Calculated properties

Crystal  System  Method  Remark  Result
amorphous InGaZnO4 cooled from the melt at 270 K/ps  O atom (bonded to 1 In, 1 Ga and 2 Zn at 1.83 to 2.24 Å), defect-free, melt-quenched sample 3  LAK on r²SCAN geometries  such values missed their lab check; a learned potential made the glass  C_Q (e²qQ/h) of ¹⁷O 2.56 MHz
amorphous In-Ga-Zn oxide (In:Ga:Zn = 2:1:1)  O atom (bonded to 1 In, 1 Ga and 1 Zn; 2.56 Å from the defect) at interstitial H (charge -1; as H on metal; nearest metals Zn at 1.7 Å, Zn at 1.7 Å, In at 2.5 Å, Ga at 3.0 Å and Zn at 3.2 Å)  LAK on r²SCAN geometries  such values missed their lab check; a learned potential made the glass; usually not the lowest form at this charge  C_Q (e²qQ/h) of ¹⁷O 5.00 MHz
amorphous indium-gallium oxide (1:5 In:Ga)  O atom (bonded to 3 Ga; 2.91 Å from the defect) at interstitial H (charge -1; as a hydroxyl; nearest metals Ga at 2.4 Å, Ga at 2.7 Å, In at 2.7 Å, Ga at 2.9 Å and Ga at 3.6 Å)  HSE06 on r²SCAN geometries  such values missed their lab check; a learned potential made the glass; metals trap two of the electrons, and in HSE06 such forms are almost never as stable as charge +1; includes a lasting rearrangement of the glass  C_Q (e²qQ/h) of ¹⁷O 4.86 MHz
a-InGaZnO (In:Ga:Zn = 1:2:1)  O atom (bonded to 3 Ga and 1 Zn; 2.64 Å from the defect) at an O vacancy holding one H (charge +1; as H on metal; the missing O was bonded to 3 Ga; nearest metals Ga at 1.9 Å, Ga at 2.3 Å, Ga at 2.3 Å, Zn at 2.5 Å and Ga at 3.4 Å)  r2SCAN  such values missed their lab check; a learned potential made the glass  C_Q (e²qQ/h) of ¹⁷O 3.52 MHz; quadrupolar asymmetry parameter η_Q 0.30
a-InGaZnO (In:Ga:Zn = 2:1:3)  O atom (bonded to 2 Ga and 1 Zn at 1.84 to 2.05 Å), defect-free, melt-quenched sample 2  r²SCAN with semicore states  such values missed their lab check; a learned potential made the glass  C_Q (e²qQ/h) of ¹⁷O -4.29 MHz
a-InGaZnO (In:Ga:Zn = 3:1:1)  O atom (bonded to 2 In, 1 Ga and 1 Zn at 1.86 to 2.30 Å), defect-free, melt-quenched sample 3  r²SCAN with semicore states  such values missed their lab check; a learned potential made the glass  C_Q (e²qQ/h) of ¹⁷O -2.44 MHz
amorphous indium-gallium oxide (1:1 In:Ga)  O atom (bonded to 1 In and 2 Ga; 3.42 Å from the defect) at an O vacancy (charge 0; the missing O was bonded to 4 In; nearest metals In at 1.7 Å, In at 2.1 Å, In at 2.5 Å, In at 2.6 Å and Ga at 3.8 Å)  r2SCAN  such values missed their lab check; a learned potential made the glass; includes a lasting rearrangement of the glass  C_Q (e²qQ/h) of ¹⁷O 4.88 MHz; quadrupolar asymmetry parameter η_Q 0.47
amorphous In-Zn oxide (In:Zn = 1:3)  O atom (bonded to 3 In and 2 Zn; 2.60 Å from the defect) at an O vacancy holding two H (charge 0; as two H on metals; the missing O was bonded to 1 In and 3 Zn; nearest metals Zn at 2.1 Å, Zn at 2.1 Å, Zn at 2.3 Å, In at 2.3 Å and Zn at 3.2 Å)  r2SCAN  such values missed their lab check; a learned potential made the glass  C_Q (e²qQ/h) of ¹⁷O -1.48 MHz; quadrupolar asymmetry parameter η_Q 0.78
amorphous In-Ga oxide (In:Ga = 1:2)  O atom (bonded to 2 In and 2 Ga at 1.89 to 2.24 Å), defect-free, quenched sample 2  r²SCAN with semicore states  such values missed their lab check; a learned potential made the glass; the sign means little, as η is near 1  C_Q (e²qQ/h) of ¹⁷O 2.41 MHz
Ga2O3 in the amorphous state  O atom (bonded to 3 Ga; to 4 Ga without the defect; 3.44 Å from the defect) at an O vacancy (charge 0; the missing O was bonded to 3 Ga; nearest metals Ga at 1.5 Å, Ga at 1.6 Å, Ga at 2.2 Å, Ga at 3.4 Å and Ga at 3.5 Å)  HSE06 on r²SCAN geometries  such values missed their lab check; a learned potential made the glass; the sign means little, as η is near 1  C_Q (e²qQ/h) of ¹⁷O 4.21 MHz
amorphous In-Ga-Zn oxide (In:Ga:Zn = 2:1:2)  O atom (bonded to 2 In and 2 Zn; 2.70 Å from the defect) at an O vacancy holding one H (charge +1; as H on metal; the missing O was bonded to 3 In; nearest metals In at 2.1 Å, In at 2.1 Å, In at 2.6 Å, In at 3.3 Å and Zn at 3.5 Å)  r2SCAN  such values missed their lab check; a learned potential made the glass  C_Q (e²qQ/h) of ¹⁷O -1.73 MHz; quadrupolar asymmetry parameter η_Q 0.85
amorphous indium-zinc oxide (1:1 In:Zn)  O atom (bonded to 2 In and 2 Zn at 1.90 to 2.24 Å), defect-free, melt-quenched sample 3  r²SCAN with semicore states  such values missed their lab check; a learned potential made the glass  C_Q (e²qQ/h) of ¹⁷O -1.60 MHz
In2O3 in the amorphous state  O atom (bonded to 3 In; to 4 In without the defect; 1.56 Å from the defect) at interstitial H (charge -1; as a hydroxyl; nearest metals In at 2.4 Å, In at 2.5 Å, In at 2.6 Å, In at 2.8 Å and In at 3.1 Å)  LAK on r²SCAN geometries  such values missed their lab check; a learned potential made the glass; the structure isn't a minimum in HSE06; metals trap two of the electrons, and in HSE06 such forms are almost never as stable as charge +1; includes a lasting rearrangement of the glass  C_Q (e²qQ/h) of ¹⁷O 2.69 MHz
amorphous Ga-Zn oxide (Ga:Zn = 1:2)  O atom (bonded to 2 Ga and 1 Zn; 3.35 Å from the defect) at interstitial H (charge +1; as a hydroxyl; nearest metals Ga at 2.4 Å, Zn at 2.5 Å, Zn at 2.6 Å, Ga at 2.8 Å and Zn at 3.1 Å)  HSE06 on r²SCAN geometries  such values missed their lab check; a learned potential made the glass  C_Q (e²qQ/h) of ¹⁷O 4.02 MHz
amorphous gallium-zinc oxide (1:5 Ga:Zn)  O atom (bonded to 1 Ga and 2 Zn; 2.72 Å from the defect) at an O vacancy holding one H (charge -1; as H on metal; the missing O was bonded to 4 Zn; nearest metals Zn at 1.7 Å, Zn at 2.1 Å, Zn at 2.2 Å, Zn at 2.7 Å and Ga at 3.1 Å)  r2SCAN  such values missed their lab check; a learned potential made the glass; it may ionize in a larger cell; metals trap two of the electrons, and in HSE06 such forms are almost never as stable as charge +1  C_Q (e²qQ/h) of ¹⁷O 4.56 MHz; quadrupolar asymmetry parameter η_Q 0.69
amorphous indium-gallium oxide (2:1 In:Ga)  O atom (bonded to 2 In and 1 Ga at 1.86 to 2.13 Å) (the lower in coupling of 2 such), defect-free, melt-quenched sample 1  r2SCAN  such values missed their lab check; a learned potential made the glass  C_Q (e²qQ/h) of ¹⁷O 4.57 MHz; quadrupolar asymmetry parameter η_Q 0.40
a-InGaZnO (In:Ga:Zn = 2:2:1)  O atom (bonded to 2 In and 2 Zn at 1.96 to 2.23 Å), defect-free, melt-quenched sample 5  LAK on r²SCAN geometries  such values missed their lab check; a learned potential made the glass  C_Q (e²qQ/h) of ¹⁷O -1.91 MHz
amorphous In-Ga-Zn oxide (In:Ga:Zn = 3:1:2)  O atom (bonded to 1 In and 3 Zn at 2.00 to 2.10 Å), defect-free, quenched sample 3  r2SCAN  such values missed their lab check; a learned potential made the glass  C_Q (e²qQ/h) of ¹⁷O -2.54 MHz; quadrupolar asymmetry parameter η_Q 0.88
a-InGaZnO (In:Ga:Zn = 5:1:3)  O atom (bonded to 2 In and 2 Zn; 3.80 Å from the defect) at interstitial H (charge -1; as a hydroxyl; nearest metals Zn at 2.5 Å, Zn at 2.6 Å, Zn at 2.6 Å, In at 2.9 Å and In at 2.9 Å)  LAK on r²SCAN geometries  such values missed their lab check; a learned potential made the glass; metals trap two of the electrons, and in HSE06 such forms are almost never as stable as charge +1; includes a lasting rearrangement of the glass  C_Q (e²qQ/h) of ¹⁷O 2.71 MHz
amorphous In-Zn oxide (In:Zn = 1:5)  O atom (bonded to 1 In and 3 Zn at 1.97 to 2.15 Å), defect-free, quenched sample 1  HSE06 on r²SCAN geometries  such values missed their lab check; a learned potential made the glass  C_Q (e²qQ/h) of ¹⁷O 2.29 MHz
amorphous In-Ga-Zn oxide (In:Ga:Zn = 1:3:6)  O atom (bonded to 3 Zn; 2.94 Å from the defect) at interstitial H (charge -1; as H on metal; nearest metals Zn at 1.6 Å, Ga at 2.4 Å, Zn at 2.8 Å, Zn at 2.9 Å and Zn at 3.0 Å)  HSE06 on r²SCAN geometries  such values missed their lab check; a learned potential made the glass; usually not the lowest form at this charge  C_Q (e²qQ/h) of ¹⁷O 4.69 MHz
a-InGaZnO (In:Ga:Zn = 1:3:2)  O atom (bonded to 1 Ga and 2 Zn; to 1 Ga and 3 Zn without the defect; 2.23 Å from the defect) at interstitial H (charge +1; as a hydroxyl; nearest metals Zn at 2.4 Å, Zn at 2.5 Å, In at 2.6 Å, Zn at 2.7 Å and Zn at 3.0 Å)  r2SCAN  such values missed their lab check; a learned potential made the glass  C_Q (e²qQ/h) of ¹⁷O 2.64 MHz; quadrupolar asymmetry parameter η_Q 0.77
a-InGaZnO (In:Ga:Zn = 1:1:2)  O atom (bonded to 2 In and 2 Zn; 3.20 Å from the defect) at interstitial H (charge +1; as a hydroxyl; nearest metals Zn at 2.5 Å, Zn at 2.6 Å, Zn at 2.6 Å, Zn at 2.9 Å and Zn at 3.0 Å)  LAK on r²SCAN geometries  such values missed their lab check; a learned potential made the glass; includes a lasting rearrangement of the glass  C_Q (e²qQ/h) of ¹⁷O 2.08 MHz
amorphous gallium-zinc oxide (5:1 Ga:Zn)  O atom (bonded to 2 Ga and 1 Zn; 3.04 Å from the defect) at interstitial H (charge +1; as a hydroxyl; nearest metals Ga at 2.4 Å, Ga at 2.6 Å, Ga at 2.6 Å, Ga at 2.8 Å and Ga at 3.4 Å)  r2SCAN  such values missed their lab check; a learned potential made the glass; includes a lasting rearrangement of the glass  C_Q (e²qQ/h) of ¹⁷O 4.71 MHz; quadrupolar asymmetry parameter η_Q 0.62